First-principles data

| formula | symmetry | system | theory | remark | result |
|---|---|---|---|---|---|
| gas-phase bond fission of SbOBr yielding SbBr + O | - | - | B2GP-PLYP-D3(BJ)//ωB97X-D3(BJ) | not checked against measurements | BDE at 0 K 4.47 eV |
| SiH2(NEt2)2 adsorbed on TiN(111), with a full layer of O in the places of the next N, and H on one O in three | - | coverage 0.62 per nm², intact | r2SCAN+rVV10 | not checked against measurements; an idealized termination; at best metastable, as a reacted form is lower in r2SCAN+rVV10 | adsorption energy, negative when adsorption is favourable -1.13 eV |
| gas-phase dissociative electron attachment e⁻ + WCp(CO)2 → W(CO)2⁻ + Cp | - | - | B2GP-PLYP-D3(BJ)//ωB97X-D3(BJ) | not checked against measurements; a ground state's spin is unsure | thermochemical threshold at 0 K 3.32 eV |
| non-crystalline InGaZnO4 | - | O atom (bonded to 2 In and 1 Ga; 3.34 Å from the defect) at interstitial H (charge +1; as a hydroxyl; nearest metals Ga at 2.5 Å, In at 2.7 Å, In at 2.8 Å, Ga at 3.1 Å and In at 3.1 Å) | HSE06 on r2SCAN geometries | such values missed their lab check; a learned potential made the glass | C_Q (e²qQ/h) of ¹⁷O 5.64 MHz |
| quartz (silica) | P3221 | B atom occupying a Si lattice site (BSi), charge 0, spin 1/2, about C1 symmetry, nucleus: Si with 4 O at 1.61 to 1.62 Å, 4.18 Å from the atom with the most spin | HSE06 | the isotropic part lacks core polarization | ²⁹Si isotropic hf coupling (A_xx + A_yy + A_zz)/3 1.07 MHz; ²⁹Si dipolar hyperfine coupling T (A∥ = a_iso + 2T) -0.18 MHz |
| a-InGaZnO (In:Ga:Zn = 1:2:1) | - | Zn atom (bonded to 4 O; to 5 O without the defect; 2.17 Å from the defect) at an O vacancy (charge +2; the missing O was bonded to 2 Ga and 1 Zn; nearest metals Zn at 2.2 Å, Ga at 2.3 Å, Ga at 2.6 Å, Zn at 3.3 Å and Zn at 3.5 Å) | r2SCAN | not checked against measurements; a learned potential made the glass; without the cell's charged background, about 0.2 eV higher per unit of positive charge; with the core hole its sign may differ | initial-state Zn 1s core-level shift (CLS) from the mean Zn binding energy in the defect-free film 0.54 eV; Zn 1s binding energy shift without final-state effects, relative to the same atom in the absence of the defect 0.90 eV |
| [TiO(OH)4]2- + C2H2O4 = [TiO(C2O4)(OH)2]2- + 2 H2O (aqueous) | - | ligand, in any protonation state: oxalate | ωB97M-V/SMD//B3LYP-D4 with no outer waters | not checked against measurements, and ωB97M-V/SMD's mean absolute error on binding constants is 8.1 log units | log K_eq at 25 °C 27.4; standard Gibbs free energy change for the reaction at 25 °C -156.7 kJ mol⁻¹ |
| gaseous CH2=C=O | - | name: ketene | CCSD(T)//ωB97X-D3(BJ) | - | IP_vert 9.76 eV; adiabatic ionization potential 9.56 eV |
| silicon (100)-(2×1) surface in which every dimer carries one OH group and one hydrogen atom (OH always on the same side of the row) | - | reaction O-H* + HfCl4 → O-HfCl3* + HCl, 1.18 nm² cell, gas at 10 Pa | transition-state theory on ωB97M-V//r2SCAN+rVV10 | r2SCAN+rVV10 missed its lab check on sticking probabilities | common logarithm of the net per-site reaction rate in s⁻¹ at 150 °C, competition from other reactions ignored 3.9; common logarithm of the net per-site reaction rate in s⁻¹ at 250 °C, competition from other reactions ignored 4.1; common logarithm of the net per-site reaction rate in s⁻¹ at 350 °C, competition from other reactions ignored 3.8; common logarithm of the net per-site reaction rate in s⁻¹ at 450 °C, competition from other reactions ignored 3.3 |
| Au2 In1 Lu2 | P4/mbm | r2SCAN structure | r2SCAN + Boltzmann transport with a constant relaxation time | this method missed its lab check on Hall coefficients for a constant mean free path; so anisotropic that a polycrystal's value can lie far from the mean | low-field Hall coefficient R_0 for H ∥ a at T = 295 K 0.976 ×10⁻¹⁰ m³/C; low-field ordinary Hall coeff. (295 K, B ∥ c, n-type negative) -1.42 ×10⁻¹⁰ m³/C; direction-averaged ordinary low-field Hall coefficient R_H at 295 K (negative for electrons) 0.178 ×10⁻¹⁰ m³/C |
| interstitial B in a stack of amorphous HfO2 between TiN(001) electrodes with 5.2 more O per nm² | - | 2.4 Å from the electrode's outer plane at interface 1, 8.6×10¹³ per cm² | LAK | one site in one model; includes a wider rearrangement of the stack; not checked against measurements | formation energy at the electrode's Fermi level (against α-rhombohedral B) -0.91 eV |
| gas-phase reaction TiCp2(OiPr)2 → TiCp2H(OiPr) + Me2CO | - | - | transition-state theory on PBE0-D3(BJ) | not checked against measurements | log10 of the HPL rate constant k∞ in s⁻¹ at 200 °C -9.1; log10 of the HPL rate constant k∞ in s⁻¹ at 300 °C -5.2; log10 of the HPL rate constant k∞ in s⁻¹ at 400 °C -2.5 |